Simulation summary

Task: estimate the OFR2 result for rhombohedral KTiS₂ (#160).
Answer: density of states N(E) averaged over approximately EF ± 0.2 eV 0.751 states/eV per atom and mean Fermi velocity ⟨vF⟩ 2.613 10⁵ m/s

Task: estimate the PBEsol result for cubic Nb₃CoC₄ (#221).
Answer: density of states N(E) averaged over approximately EF ± 0.4 eV 0.491 states/eV per atom, spin polarization near the Fermi level -6.00 %, GH 179.7 GPa, polycrystalline Young's modulus (Hill) 451.6 GPa, highest Γ-point phonon frequency of the simulation cell 637.7 1/cm and largest local magnetic moment (spin contribution) 0.273 μB

Q: What does BEEF-vdW give for the neutral Vac_Mn defect in tetragonal Cu₂MnSiS₄ (#121) (simulation box of 32 atoms)?
A: The total spin moment per cell is 13 μB and the largest local magnetic moment (spin contribution) is 4.204 μB.

Task: estimate the TASK result for the (100) surface of CdAs2 (P21/c) (9.6 Å film).
Answer: electron affinity χ 2.97 eV

Q: What does PBEsol give for triclinic ordered Zn₀.₆₂₅Cd₀.₃₇₅Te (#1)?
A: The excess enthalpy over a mechanical mixture of I4/m ZnTe and I4/m CdTe is 8.960 meV atom⁻¹ and the hole effective mass (harmonic mean over directions) is 0.282 m_0.

Task: estimate the LDA result for trigonal CsK₂At₃ (#164).
Answer: hole effective mass (harmonic mean over directions) 0.890 m_0

Q: What does PBEsol give for Mg3Zn8Al (R3m)?
A: The bulk modulus K is 74 GPa.

Q: What does PBEsol give for Ti4In9Hg (Pm) (close pair) (remark: doubtful: the average over energy may be far from the value at the Fermi level itself, and can even change the other way)?
A: The density of states N(E) averaged over approximately EF ± 0.4 eV is 0.714 states/eV per atom.

Q: What does PBEsol give for the neutral Vac_As defect (5-fold site) in tetragonal HfZrGe₂As₂ (#99) (24 atoms per supercell, pure elements as reference)?
A: The ΔEf is 2.64 eV.

Task: estimate the PET-MAD-S 1.6 (machine-learned potential) result for CsAsS3 (Immm).
Answer: cell volume per atom 32.2 A^3/atom

Task: estimate the r²SCAN+SOC result for the neutral Vac_Ba defect in tetragonal Ba₂Ga₃Sn₅ (#115) (30 atoms per supercell, pure elements as reference) (remark: doubtful: it includes the strain energy of another functional's geometry).
Answer: ΔEf 2.75 eV

Task: estimate the optB88-vdW result for the (110) facet of cubic AuZnGe (#216) (10.7-Å-thick slab) (remark: doubtful: it includes the strain energy of another functional's geometry).
Answer: surface energy per unit area 0.98 J m⁻²

Task: estimate the PBEsol result for monoclinic ZnAlPS (#8).
Answer: cell volume per atom 19.8 A^3/atom

Task: estimate the r²SCAN+rVV10 result for orthorhombic ordered Ta₀.₀₆₂₅Nb₀.₉₃₇₅ (#65).
Answer: density of states N(E) averaged over approximately EF ± 0.4 eV 1.368 states/eV per atom

Q: What does OFR2 give for trigonal Co₆Al₅CdSi₃ (#157) (dopants far apart) (remark: doubtful: it includes the strain energy of another functional's geometry)?
A: The defect–defect interaction energy (negative if attractive) is -0.012 eV.

Task: estimate the HISS result for the (001) surface of CoTeO3 (Pnma) (5.3 Å film) (remark: not the ground state).
Answer: E_vac − E_VBM 6.78 eV